Calculated properties

| Compound | Symmetry | Case | Method | Remark | Result |
|---|---|---|---|---|---|
| low-density amorphous InGaZnO4 (5.53 g/cm³) | - | In atom (bonded to 5 O and 1 H; to 6 O without the defect; 1.89 Å from the defect) at interstitial H (charge -1; as H on metal; nearest metals Zn at 1.7 Å, In at 1.9 Å, Zn at 2.9 Å, In at 2.9 Å and In at 3.4 Å) | LAK on r2SCAN geometries | such values missed their lab check, which had only other elements; a learned potential made the glass; usually not the lowest form at this charge | quadrupole coupling constant C_Q of ¹¹⁵In -137 MHz |
| GaAl7N8 | Cm | S on N's site, an ordered alloy, on the 4b site with 4 Al neighbours at a mean 1.89 Å | r2SCAN with HSE06 band edges | a lower state may be missing; a further charge may be stable; this method missed its lab check | highest stable charge state 1 e; minimum stable charge state 0.00 e |
| amorphous Al2O3 with 7.2 OH per nm² | - | reaction O-H* + Mo(PhEt)2 → O-Mo(PhEt)(PhEt·H)* (Mo(PhEt)2 = bis(ethylbenzene)molybdenum) at a full inhibitor layer of (dimethylamino)trimethylsilane (bound by SiMe3(NMe2) + H* → SiC3H9* + C2H7N; 2.7 per nm²), 1.11 nm² cell, gas at 10 Pa | transition-state theory on HSE06-D3(BJ)//r2SCAN+rVV10 | not checked against measurements; a spectator ligand has slipped on or left its metal; crowded by its periodic images; one patch of a glass that a learned potential made; the slab has a lower form; with estimated vibrations | Arrhenius activation energy of the reaction from the adsorbed state at 250 °C 4.42 eV; log10 of the rate constant from the adsorbed state in s⁻¹ at 250 °C -30.4; log10 of the site-normalized forward reaction rate in s⁻¹ at 250 °C, treating the reaction as irreversible -36.9 |
| substoichiometric polar Pca2_1 HfO2 with uncompensated oxygen vacancies occupying 6.25% of the O sublattice | - | no applied stress or strain, modeled with a Hf32O60 cell | r2SCAN+rVV10 | - | mass density 10.557 g/cm^3; effective IR-active phonon frequency 317 cm^-1 |
| face-centered cubic iridium | - | vacancy-mediated molybdenum diffusion on the iridium sublattice, path: the lowest for long-range travel | PBEsol | a rival form or path lies close; this method missed its lab check | migration energy E_m at ΔV/V_0 = -1.5% (hydrostatic) 3.089 eV; migration energy E_m at ΔV/V_0 = +1.5% (hydrostatic) 2.875 eV; migration energy at -2% biaxial strain in the (111) plane for the most favorable orientation 3.154 eV; migration energy at +2% biaxial strain in the (111) plane for the most favorable orientation 2.711 eV; activation energy for migration in the most favorable orientation, uniaxially stressed along [100] to -1% strain 2.938 eV; activation energy for migration in the most favorable orientation, uniaxially stressed along [100] to +1% strain 2.823 eV |
| hydroxylated β-Ga2O3(010) bearing 5.8 terminal OH and 5.8 μ-OH per nm² | - | band of the O-H stretch of weakly hydrogen-bonded OH bonded to Ga (2 modes per cell), supercell cross-section 1.4 nm² | rev-vdW-DF2 | - | mean internuclear distance r of the bonds taking part in the stretch 0.977 angstrom |
| amorphous phase of In-Ga-Zn-O with 2:2:1 cation stoichiometry | - | O atom (bonded to 3 In and 1 Ga at 1.96 to 2.22 Å), no defects, quench #7 | LAK on r2SCAN geometries | such values missed their lab check; a learned potential made the glass; the sign means little, as η is near 1 | ¹⁷O NMR quadrupolar coupling parameter C_Q 1.86 MHz |
| O vacancy in W(110)/a-HfO2/W(110) with Δn_O = +6.2 nm⁻² | - | 4-fold Hf-coordinated site in a-HfO2, 4.0 Å from the electrode's outermost plane at interface 1, 8.8×10¹³ cm⁻² | r2SCAN | one site in one model; only metastable here | electrons donated by the defect to the electrode (Bader) 0.88; shortest Hf–Hf interatomic distance across the vacancy 3.49 angstrom |